{"formula": "(110)-oriented Mg₆TiO₈ surface", "sg": "#12", "xc": "r²SCAN", "remark": "may be polar", "E_surf [J m-2]": 2.23}
{"formula": "(221)-oriented Pt₄Ga₃Ge₅ surface", "sg": "#215", "xc": "r²SCAN", "E_surf [J m-2]": 0.96}
{"formula": "Bi2MgS4", "sg": "Pnma", "case": "(010) surface", "xc": "r²SCAN", "E_surf [J m-2]": 0.36}
{"formula": "(101̄2)-oriented TiW₄C₅ surface", "sg": "#194", "xc": "r²SCAN", "E_surf [J m-2]": 3.77}
{"formula": "(331)-oriented LaPtCu₄ surface", "sg": "#216", "xc": "r²SCAN", "E_surf [J m-2]": 1.24}
{"formula": "(001)-oriented dysprosium orthoniobate surface", "sg": "#88", "xc": "r²SCAN", "E_surf [J m-2]": 1.03}
{"formula": "(101̄3)-oriented Er₂NiRhAs₂ surface", "sg": "#187", "case": "non-spin-polarized", "xc": "r2SCAN+rVV10", "E_surf [J m-2]": 1.56}
{"formula": "(301)-oriented Cs₃MgI₅ surface", "sg": "#140", "xc": "r2SCAN+rVV10", "E_surf [J m-2]": 0.20}
{"formula": "(111)-oriented KBi₂OS₂Cl surface", "sg": "#129", "xc": "r2SCAN+rVV10", "E_surf [J m-2]": 0.30}
{"formula": "(101)-oriented AgInGeS₄ surface", "sg": "#82", "xc": "r²SCAN", "E_surf [J m-2]": 0.47}
{"formula": "MnNi2CdSb2", "sg": "I-42d", "case": "(211) surface", "xc": "r²SCAN", "E_surf [J m-2]": 1.14}
{"formula": "(110)-oriented TaNbWRe surface", "sg": "#216", "xc": "r²SCAN", "E_surf [J m-2]": 3.21}
{"formula": "(101̄2)-oriented Mn₂GeO₆ surface", "sg": "#162", "xc": "r²SCAN", "E_surf [J m-2]": 1.50}
{"formula": "(001)-oriented KBaScMoO₆ surface", "sg": "#131", "xc": "r²SCAN", "E_surf [J m-2]": 1.03}
{"formula": "(001)-oriented Th₅N₄H₈ surface", "sg": "#2", "xc": "r²SCAN", "E_surf [J m-2]": 0.48}
{"formula": "orthorhombic Ba2SiO4", "sg": "Pnma", "case": "(210) surface", "xc": "r²SCAN", "E_surf [J m-2]": 0.81}
{"formula": "(110)-oriented copper magnesium tin selenide surface", "sg": "#82", "xc": "r²SCAN", "E_surf [J m-2]": 0.75}
{"formula": "(111)-oriented orthorhombic manganese monophosphide surface", "xc": "r²SCAN", "E_surf [J m-2]": 1.51}
{"formula": "(213)-oriented HfTiPd₂ surface", "sg": "#139", "xc": "r²SCAN", "E_surf [J m-2]": 1.82}
{"formula": "(112̄)-oriented La₂TiRuO₆ surface", "sg": "#14", "xc": "r²SCAN", "E_surf [J m-2]": 1.36}
{"formula": "(100)-oriented Sr₁₁P₆O₂ surface", "sg": "#72", "xc": "r²SCAN", "E_surf [J m-2]": 0.59}
{"formula": "(111)-oriented Li₇Ag₅Sc₄Sn₄O₂₀ surface", "sg": "#12", "xc": "r2SCAN+rVV10", "E_surf [J m-2]": 1.28}
{"formula": "TiNb2Co2NiSi3", "sg": "P3m1", "case": "(10-11) surface, no spin", "xc": "r²SCAN", "remark": "may be polar", "E_surf [J m-2]": 2.47}
{"formula": "Ba6La2Al3IrO15", "sg": "Cmc21", "case": "(010) surface, another cut", "xc": "r²SCAN", "E_surf [J m-2]": 0.83}
{"formula": "(132)-oriented NbW₃Mo₂ surface", "sg": "#74", "xc": "r²SCAN", "E_surf [J m-2]": 3.21}
{"formula": "(404̄1)-oriented Dy₁₅SbO₂₄ surface", "sg": "#146", "xc": "r²SCAN", "E_surf [J m-2]": 1.01}
{"formula": "VO[BO2F(OH)]", "sg": "P-1", "case": "(001) surface", "xc": "r2SCAN+U+rVV10", "E_surf [J m-2]": 0.18}
{"formula": "(101̄)-oriented Hf₃Zr₃O₁₀Se₂ surface", "sg": "#14", "xc": "r2SCAN+rVV10", "E_surf [J m-2]": 1.87}
{"formula": "(121)-oriented Fe₂Pt₃Al surface", "sg": "#11", "xc": "r²SCAN", "E_surf [J m-2]": 1.70}
{"formula": "Lu4ZrN4", "sg": "C2/m", "case": "(001) surface", "xc": "r²SCAN", "E_surf [J m-2]": 1.48}
{"formula": "LaNb3O9", "sg": "Pnma", "case": "(001) surface", "xc": "r²SCAN", "E_surf [J m-2]": 0.88}
{"formula": "(101̄2)-oriented ThRuInH₂ surface", "sg": "#194", "case": "alt. termination", "xc": "GGA-PBEsol", "E_surf [J m-2]": 1.11}